DFT results

At the WC level, Ni4AgCuSn2 in P4/mmm shows a density of states within about 0.2 eV of the Fermi level of 0.599 states/eV per atom.
At the EAM (force field) level, Ni3Al in Fm-3m (external pressure of 12 GPa) shows a volume of 10 Å³/atom.